Compound; Space group; System; Functional; Remark; Result
Zn4SeS3; P-43m, no. 215; titanium atom occupying a zinc lattice site (TiZn), an ordered alloy; DFT-r2SCAN; the spin is unsure; "unpaired electrons (charge +2) 0.0; unpaired electrons (charge +1) 1; unpaired electrons (charge 0) 2; local moment on the Ti atom (charge +1, in its PAW sphere) 0.90 μB; local moment on the Ti atom (charge 0, in its PAW sphere) 1.60 μB"
β-Si3N4 (10-10), starting from the bare surface, with 3 O in place of 2 N at 3.0 per nm²; -; recoil ejection of Si from the surface, kick along the outward normal to the Si atom, which has 2 Si-N and 2 Si-O bonds to the surface and lies 0.88 Å below the highest atom, 1.32 nm² cell at 0 K, one trajectory after a recoil of 21.42 eV; r2SCAN molecular dynamics; -; "gain in potential energy (at 41.48 fs) 14.16 eV; gain in potential energy (at 52.23 fs) 15.76 eV; gain in potential energy (at 64.78 fs) 16.91 eV; gain in potential energy (at 81.27 fs) 17.06 eV; gain in potential energy (at 99.15 fs) 17.14 eV"
a-InGaO (In:Ga = 2:1); -; "In atom (bonded to 5 O and 1 H; to 6 O without the defect; 2.12 Å from the defect) at an O vacancy holding one H (charge +1; as H on metal; the missing O was bonded to 2 In and 2 Ga; nearest metals In at 1.9 Å, Ga at 2.0 Å, In at 2.1 Å, Ga at 2.9 Å and Ga at 3.6 Å)"; HSE06 on r2SCAN geometries; "such values missed their lab check, which had only other elements; a learned potential made the glass; includes a lasting rearrangement of the glass"; quadrupole coupling C_Q of ¹¹⁵In 293 MHz
(110)-oriented InAs with a clean surface; -; "etch step (*As)(*AsCl)(*Cl)2InCl → the surface without it + InCl3(g) (InCl3 leaving; once the site has reacted with 3 Cl2), 1.57 nm² cell"; ωB97M-V//r2SCAN+rVV10; not checked against measurements; reaction energy (to the separated products) 1.48 eV
gaseous YCl3(py)⁻; -; doublet, anion of: trichloro(pyridine)yttrium; ωB97X-D3(BJ); -; "Y-Cl distance (center to ligand) 2.507 Å; Y-N distance 2.234 Å; smallest Cl-Y-Cl angle 110 degrees; largest Cl-Y-Cl angle 114 degrees; smallest Cl-Y-N angle 106 degrees; largest Cl-Y-N angle 109 degrees"
zinc monoxide; -; lithium–silver defect pair (Li(i)–Ag(Zn)), charge 0, Cs symmetry; DFT-r2SCAN; -; "mean distance from Li to 2 O neighbours (for the defect's Li) 1.823 Å; net spin moment 0 μB"
(101)-oriented alpha-cristobalite SiO2 with a silanol number of 4.9 OH/nm2 (all single silanols); -; reaction O-H* + Mg(EtCp)2 → O-Mg(EtCp)* + EtCpH (first ligand exchange), 1.63 nm² cell; rev-vdW-DF2//r2SCAN+rVV10; r2SCAN+rVV10 missed its lab check on barriers; "activation barrier (from the adsorbed state) 0.20 eV; transition-state energy (relative to the separated reactants) -0.58 eV; reverse barrier (from the adsorbed products) 0.77 eV"
hydrogen interstitial (H_i) in a-In-Sn-Zn-O with In:Sn:Zn = 1:1:1; -; 150-atom sample no. 5; r2SCAN + transition-state theory; "a learned potential made the glass; the activation energy is too high, to judge by measurements on In-Ga-Zn oxides"; "activation energy of the defect's diffusivity (charge +1, 100 to 400 °C) 1.29 eV; log10 of the diffusivity's Arrhenius prefactor in cm²/s (charge +1, 100 to 400 °C) -1.3"